First-principles data

W4VRu in P4/mmm by SCAN → D(E) averaged from about 0.2 eV below to about 0.2 eV above EF 0.833 states/eV per atom
cubic Ti₃Rh in Pm3̄n by PBEsol+SOC → D(E) averaged from about 0.2 eV below to about 0.2 eV above EF 1.472 states/eV per atom
LaOsSi3 in I4mm, on the lattice of LaFeSi3 by LAK → D(E) averaged from about 0.2 eV below to about 0.2 eV above EF 0.344 states/eV per atom
tetragonal Ta₂Pd in P4/nmm, +1.5% shear strain between [001] and [100] by HSEsol+SOC → D(E) averaged from about 0.2 eV below to about 0.2 eV above EF 0.643 states/eV per atom, energy difference ΔE with respect to the unstrained lattice 1.187 meV per atom, τ 1.537 GPa
monoclinic In₂GeBi₂ in C2/m, on the lattice of In2SnBi2 by DFT-r2SCAN (remark: doubtful) → D(E) averaged from about 0.2 eV below to about 0.2 eV above EF 0.380 states/eV per atom
tetragonal NdRuSi₃ in I4mm by PBEsol+SOC → D(E) averaged from about 0.2 eV below to about 0.2 eV above EF 1.239 states/eV per atom, highest spin magnetic moment among all atomic sites 2.900 μB, largest magnitude of the atomic orbital moment μL 1.972 μB
hexagonal LaCuTe in P6̄m2 by SG4 → D(E) averaged from about 0.2 eV below to about 0.2 eV above EF 0.219 states/eV per atom, Drude plasma energy ħω_p averaged over directions 1.681 eV, ħω_p,ab 1.721 eV, c-axis unscreened plasma energy 1.599 eV, orientation-averaged ρλ product 80.69 10⁻¹⁶ Ω m², resistivity–mean free path product in the basal plane 85.72 10⁻¹⁶ Ω m²
monoclinic Fe₅Ru in C2/m by r²SCAN+rVV10 → D(E) averaged from about 0.2 eV below to about 0.2 eV above EF 0.724 states/eV per atom, spin polarization ratio near the Fermi energy -16.27 %, highest spin magnetic moment among all atomic sites 2.841 μB
1T-VS₂, -1.2% uniaxial strain along [11-20] by DFT-r2SCAN → D(E) averaged from about 0.2 eV below to about 0.2 eV above EF 0.350 states/eV per atom, Fermi velocity averaged over the Fermi surface 1.805 10⁵ m/s, spin polarization ratio near the Fermi energy 52.39 %, highest spin magnetic moment among all atomic sites 1.053 μB
cubic PtCoZnGa in F4̄3m by DFT-HSE06 (remark: not the ground state) → D(E) averaged from about 0.2 eV below to about 0.2 eV above EF 0.265 states/eV per atom, spin polarization ratio near the Fermi energy -9.48 %, highest spin magnetic moment among all atomic sites 1.850 μB
tetragonal Mn₃Ga, +1% uniaxial strain along [001] by DFT (LDA) → D(E) averaged from about 0.2 eV below to about 0.2 eV above EF 0.740 states/eV per atom, Fermi velocity averaged over the Fermi surface 2.889 10⁵ m/s, spin polarization ratio near the Fermi energy -63.33 %, highest spin magnetic moment among all atomic sites 3.469 μB; vs experiment: unstrained Mn3Ga (D0_22, I4/mmm): ordered moment 3.29 μB (for Mn, 2b site, total magnitude, tilted 21 deg from c-axis, neutron diffraction)
orthorhombic Ca₂IrSi in Amm2 by LDA (VWN) → D(E) averaged from about 0.2 eV below to about 0.2 eV above EF 0.503 states/eV per atom, Fermi velocity averaged over the Fermi surface 3.962 10⁵ m/s